Calculated properties

Na3SbAs2Cl2 (Fmm2), pressure: 3 GPa
functional: PBEsol
density of states within about 0.2 eV of the Fermi level: 0.356 states/eV per atom

FeCo3B4 (Pm), uniaxial [001] strain of +1%
functional: PBE
density of states within about 0.2 eV of the Fermi level: 0.510 states/eV per atom
spin polarisation near the Fermi level: -45.36 %
largest spin moment on one atom: 1.058 μB
energy relative to the unstrained cell: 0.672 meV/atom
uniaxial stress, positive in tension: 2.551 GPa

rock salt hafnium nitride (Fm-3m), +1% equibiaxial strain in (001)
functional: PBEsol
density of states within about 0.2 eV of the Fermi level: 0.298 states/eV per atom
mean Fermi velocity: 10.97 10⁵ m/s
energy relative to the unstrained cell: 4.844 meV/atom
mean in-plane stress, positive in tension: 6.604 GPa

TaMoN2 (P63/mmc), -1.5% equibiaxial strain in (10-10)
functional: r2SCAN
density of states within about 0.2 eV of the Fermi level: 0.250 states/eV per atom
energy relative to the unstrained cell: 12.37 meV/atom
mean in-plane stress, positive in tension: -12.70 GPa

1T-TaSe2 (P-3m1), at 2 GPa
functional: LDA (VWN)
density of states within about 0.2 eV of the Fermi level: 0.471 states/eV per atom
mean Fermi velocity: 5.994 10⁵ m/s

MnP-type nickel monosilicide
functional: r2SCAN
density of states within about 0.2 eV of the Fermi level: 0.259 states/eV per atom

Pb3Ge3Si4 (Imm2)
functional: r2SCAN
density of states within about 0.2 eV of the Fermi level: 0.184 states/eV per atom

Mn2SbP2 (P63/mmc)
functional: LDA
density of states within about 0.2 eV of the Fermi level: 0.698 states/eV per atom
spin polarisation near the Fermi level: -19.47 %
largest spin moment on one atom: 1.954 μB

MnFeCo4Ni2 (P3m1), -1% biaxial strain in the (0001) plane
functional: r2SCAN
density of states within about 0.2 eV of the Fermi level: 0.724 states/eV per atom
spin polarisation near the Fermi level: -53.47 %
largest spin moment on one atom: 2.807 μB

Fe5Ni (Cmmm), +1.5% equibiaxial strain in (001)
functional: PBE
density of states within about 0.2 eV of the Fermi level: 0.818 states/eV per atom
spin polarisation near the Fermi level: -56.00 %
largest spin moment on one atom: 2.679 μB
energy relative to the unstrained cell: 4.797 meV/atom
mean in-plane stress, positive in tension: 4.496 GPa

ZrWTe8 (P422), uniaxial [110] strain of +2.4%
functional: LDA
density of states within about 0.2 eV of the Fermi level: 0.287 states/eV per atom

Al4P3 (R-3m)
functional: rev-vdW-DF2
remark: doubtful
density of states within about 0.2 eV of the Fermi level: 0.207 states/eV per atom